First-principles data

Q: What does r2SCAN give for the (010) surface plane of monoclinic RuCuO4 (P21/c, #14) (8.7 Å thick film)?
A: The WF is 6.42 eV.

Q: What does HSE06 give for the (11-20) surface of La3Te2S (P-3m1) (8.6 Å film)?
A: The WF is 2.64 eV.

Task: estimate the BEEF-vdW result for the (11-20) surface of TiCo2P2 (P-3m1) (7.2 Å film).
Answer: WF 4.80 eV

Task: estimate the r2SCAN+rVV10 result for the (100) surface of LaCoGeN (P4/nmm) (3.8 Å film).
Answer: WF 3.05 eV

Q: What does HSE06 give for the (010) surface plane of orthorhombic NiIn2 (Fddd, #70) (4.7 Å thick film) (remark: doubtful: the k-mesh, or the interpolation on it, may be too coarse)?
A: The WF is 4.11 eV.

Q: What does r2SCAN give for the (10-10) surface of ThPtAl (P-62m) (18.7 Å film)?
A: The WF is 2.94 eV.

Q: What does HSE06 give for the (110) surface plane of tetragonal MoPt2Ag (P4/mmm, #123) (5.9 Å thick film)?
A: The WF is 4.76 eV.

Q: What does r2SCAN+SOC give for the (10-11) surface plane of D019 Ti3Sn (6.9 Å thick film)?
A: The WF is 3.49 eV.

Q: What does HSEsol give for the (110) surface plane of monoclinic Sr4Cu2Al3 (C2/m, #12) (15.5 Å thick film)?
A: The WF is 2.61 eV.

Q: What does r2SCAN give for a (100)-cut slab of ZrVSb (approximately 8 Å thick, indexed in the ordered unit cell, with As on the outermost Sb sites) (remark: doubtful: the cells may be in different spin or electronic states, so their differences needn't come from the stated change)?
A: The WF is 3.81 eV.

Q: What does BEEF-vdW give for the (110) surface plane of tetragonal Ti4TaRu3Al2 (P4mm, #99) (8.5 Å thick film)?
A: The WF is 4.54 eV.

Q: What does BEEF-vdW give for the (111) surface plane of cubic Ni6Zn2N (Fm-3m, #225) (16.6 Å thick film)?
A: The WF is 5.36 eV.

Task: estimate the PBEsol result for the (100) surface plane of tetragonal FeCoPt (I4mm, #107) (4.0 Å thick film).
Answer: WF 4.65 eV

Q: What does BEEF-vdW give for the (110) surface of InSn (I41/amd) (6.9 Å film)?
A: The WF is 4.18 eV.

Task: estimate the LDA result for the (100) surface of ZrIrCu (Cmcm) (4.2 Å film).
Answer: WF 4.56 eV

Q: What does BEEF-vdW give for a (10-11) film of Nb6Ni7 (about 8 Å thick)?
A: The WF is 4.33 eV.

Task: estimate the r2SCAN result for the (010) surface of TiIr5 (Cmmm) (11.6 Å film).
Answer: WF 5.01 eV

Q: What does TASK give for the (110) surface plane of tetragonal Ta2Ir2AlSb (I-42d, #122) (6.4 Å thick film)?
A: The WF is 4.02 eV.

Q: What does r2SCAN give for the (100) surface of CaIrPtSi2 (P4/nmm) (4.1 Å film)?
A: The WF is 4.11 eV.

Task: estimate the HSE06 result for a (010)-cut slab of IrNiO4 (thickness ≈ 12 Å, indexed as {110} in the underlying tetragonal cell, C substituted for the outermost O) (remark: doubtful).
Answer: WF 5.72 eV

Q: What does r2SCAN give for Cl substituting for S (site 2 of 2) in a sheet of W3MoS4Te4 (1 in 12) (remark: doubtful)?
A: The WF is 3.95 eV.

Task: estimate the r2SCAN result for the (11-20) surface plane of rhombohedral Cr2TaNbC4 (R-3m, #166) (4.6 Å thick film).
Answer: WF 4.37 eV

Q: What does r2SCAN give for the (10-10) surface plane of trigonal TaNbW4 (P-3m1, #164) (11.7 Å thick film)?
A: The WF is 4.20 eV.

Task: estimate the HSE06 result for the (10-10) surface plane of trigonal Y3AuZn2 (P-3m1, #164) (13.0 Å thick film).
Answer: WF 3.43 eV

Task: estimate the PBEsol result for the (101) surface plane of tetragonal Mo2Ni (I4/mcm, #140) (9.2 Å thick film).
Answer: WF 4.68 eV

Task: estimate the PBEsol result for the (001) surface plane of orthorhombic VOF (Pnma, #62) (10.3 Å thick film).
Answer: WF 4.93 eV

Q: What does PBEsol give for the (101) surface of CaCo2Sb2 (I4/mmm) (11.8 Å film) (remark: doubtful)?
A: The WF is 4.55 eV.

Task: estimate the r2SCAN result for the (110) surface plane of orthorhombic Pt5In2 (Cccm, #66) (11.9 Å thick film).
Answer: WF 4.83 eV

Q: What does r2SCAN give for the (111) surface plane of cubic Sc6In2O (Fm-3m, #225) (10.3 Å thick film)?
A: The WF is 3.90 eV.

Q: What does OFR2 give for the (110) surface of NiCuAl2 (Fm-3m) (10.3 Å film)?
A: The WF is 4.67 eV.

Task: estimate the PBEsol result for the (100) surface plane of tetragonal CaMgZn2Al (I-4m2, #119) (6.3 Å thick film).
Answer: WF 3.62 eV

Q: What does HSE06 give for the (10-10) surface plane of hexagonal Sc2AuAl3 (P63/mmc, #194) (13.9 Å thick film)?
A: The WF is 3.57 eV.